Calculated properties

With r²SCAN+SOC, we obtain for LaAg6Al6 (C2/m, no. 12) a density of states within about 0.4 eV of the Fermi level of 0.299 states/eV per atom. Calculations on a molybdenum atom occupying a tungsten lattice site (Mo_W) (15-fold site) in W3CoB3 (Cmcm, no. 63) (1 out of 18) with OFR2 yield a density of states within about 0.4 eV of the Fermi level of 0.428 states/eV per atom. With DFT-PBEsol, we obtain for Zr substituting for V in V2SiO5 (I41/amd) (1 in 8) (remark: doubtful: the moment doesn't fit the electron count, so bands are partly filled on this k-mesh) a density of states within about 0.4 eV of the Fermi level of 0.552 states/eV per atom, a spin polarisation near the Fermi level of 78.11 %, a net spin moment of the cell of 12.6 μB and a largest spin moment on one atom of 1.581 μB. With DFT-HSE06, we obtain for neutral antisite silver on the silicon sublattice (Ag_Si) in SrAgSi (P63/mmc, no. 194) (cell size N_atoms = 24) a density of states within about 0.4 eV of the Fermi level of 0.389 states/eV per atom. With DFT-PBEsol, we obtain for a hafnium atom occupying a zirconium lattice site (Hf_Zr) (site 1 of 3) in Zr10Si7 (P-31m, no. 162) (1 out of 30) a density of states within about 0.4 eV of the Fermi level of 0.612 states/eV per atom. Calculations on a tin atom occupying a gallium lattice site (Sn_Ga) (site 2 of 2) in Sr5Ga2Bi (I4/mcm, no. 140) (Sn doping level: 12.5%) with DFT-PBEsol yield a density of states within about 0.4 eV of the Fermi level of 0.792 states/eV per atom. Calculations on Fe5Co2Ni (Pm) with r²SCAN+rVV10 yield a density of states within about 0.4 eV of the Fermi level of 0.600 states/eV per atom, a spin polarisation near the Fermi level of -55.67 % and a largest spin moment on one atom of 2.907 μB. Calculations on a neutral C vacancy (site 4 of 6) in Al4HfZr2C6 (R3m) (52-atom cell) with DFT-PBEsol yield a density of states within about 0.4 eV of the Fermi level of 0.188 states/eV per atom.